compound & symmetry & case & method & remark & result \\
\hline
PH3/SrO-terminated tetragonal SrTiO3(001) (clean) & - & adsorbed as the whole molecule, 0.83 per square nanometre & r2SCAN+rVV10 & the real surface's reconstruction is left out & net atoms-in-molecules (Bader) charge on the adsorbate -0.04 e; change in vacuum level on adsorption 0.06 eV \\
CuAu-I ordered InGaAs2 & P-4m2, #115 & arsenic vacancy next to hydrogen at an interstitial site (V_{As}–H_{i}), In and Ga in alternate (001) planes (the real alloy is mostly random), charge +2, C2v symmetry, local vibrational mode: the 3rd highest of 3, a bend or wag of H across its bonds to In and In & RPBE at r2SCAN's lattice & the structure may be metastable in r2SCAN & harmonic mode frequency ω (64-site supercell, Brillouin zone sampled at one point) 515 1/cm \\
aminated monoclinic-phase HfO2(001) surface with 3.8 nm⁻² bridging NH2 plus 3.8 nm⁻² bridging OH & - & gain peak (mostly the symmetric N-H stretch of weakly hydrogen-bonded NH2 bonded to two Hf) in the infrared difference spectrum (after less before, reacting groups only, field normal to the surface, 20 cm-1 line width) of the step N-H* + HfCl4 → N-HfCl3* + HCl, in-plane cell area of 1.1 nm² & r2SCAN+rVV10 & not checked against measurements; the product may have lower forms & IR intensity gained per cell (single-line equivalent at equal height) 21 km/mol \\
SiCN etching by aqueous HF2⁻ plus NH4⁺ (cluster Si(CH3)(OH)2-NHSiH3, Si-N bond broken) & - & associative route in 1 M pre-associated etchant with 3 extra explicit solvent waters & ωB97M-V/SMD//B3LYP-D4 & this method missed its lab check; the change with temperature is unreliable; ωB97M-V's Si-N barriers are far below those from measured etch rates & ΔG‡ at 80 °C (maximum rise in G from the reactants or any prior minimum) 73.2 kJ mol⁻¹; log10 of the per-bond transition state theory rate in s⁻¹ at 80 °C with 1 M preformed etchant complex 2.0 \\
polar orthorhombic (Pca21) Hf0.25Zr0.75O2 with Al on 6.25% of the cation sites and compensating vacancies on 1.56% of the O sites & - & stress-free, one quasi-random Zr23Hf7Al2O63 cell & PBEsol & - & direction-averaged clamped-strain static permittivity 29.2; κ along the long axis a (static, fixed strain) 22.0; static dielectric constant along b at fixed strain 28.8; static dielectric tensor component ε_33 at fixed strain, with 3 along the polar axis c 36.9 \\
S occupying a lattice site of Si with additional H near the interface between a film of SiO2 and its Si(001) substrate & - & depth in Si = 4.0 Å, relative to interface 1 & HSE06 & one site in one model & net magnetic moment (spin only) in charge state -1 0.00 Bohr magnetons \\
O vacancy near the interface of HfO2/SiO2 on Si(001) (model 2) & - & interface 3 (2nd SiO2/HfO2) + 2.0 Å into a-HfO2, site with 3 bonded Hf & HSE06 & one site in one model & net magnetic moment (spin only) in charge state 0 0.00 Bohr magnetons; shortest Hf···Hf separation across the vacancy, charge state 0 3.30 Å \\
monoanion [TeF2(OH)3]⁻ in water solution & - & distorted square pyramid, spin multiplicity 1 & ωB97M-V/SMD//B3LYP-D4 with no outer waters & - & Wiberg index W_Te–F 0.35; lowest Te–OH WBI 0.59; maximum tellurium–hydroxide bond order (Wiberg) 0.68 \\
amorphous In-Zn mixed oxide with a molar In-to-Zn ratio of 1:2 & - & O atom (bonded to 3 In and 1 Zn; 2.95 Å from the defect) at an O vacancy (charge 0; the missing O was bonded to 2 In and 2 Zn; nearest metals In at 1.8 Å, Zn at 1.8 Å, Zn at 2.5 Å, In at 2.7 Å and Zn at 3.1 Å) & LAK on r2SCAN geometries & such values missed their lab check; a learned potential made the glass & ¹⁷O C_Q -1.58 MHz \\
α-Ga2O3 (R-3c) doped with W on 6.25% of the Ga sites (2.6×10²¹ cm⁻³) & - & periodically repeated neutral dopants, lattice constants fixed at the undoped r2SCAN values, no SOC & LAK on r2SCAN geometries & not checked against measurements & VBM energy of the doped crystal relative to the pristine VBM, after alignment at the host cores -0.084 eV; spectral weight retained by the valence band edge 94 %; W share of the VB edge 0.3 %; valence band edge spin splitting (minority minus majority) 0.025 eV; ΔE_C on doping (host-core aligned) 0.173 eV; remaining spectral weight at the bottom of the conduction band 94 % \\
HfN (hafnium mononitride) & Fm-3m, #225 & scandium incorporated on the hafnium sublattice (Sc_{Hf}) & r2SCAN & - & Bader charge on Sc 1.73 e; atomic magnetic moment of scandium 0 Bohr magnetons; relaxation volume ΔV_rel -0.6 Å³; minimum Sc-N distance 2.26 Å \\
an extra In atom in amorphous Ta75Si25 & - & relaxed from the largest voids, mean over sites & PBEsol on r2SCAN geometries & the same calculation in r2SCAN missed its lab check; a learned potential made the glass; some hops don't start from their lowest state; single hops understate the barrier to diffusion & E_m of the easiest single hop 1.18 eV; saddle-point energy of the lowest-barrier hop relative to bulk In 3.63 eV \\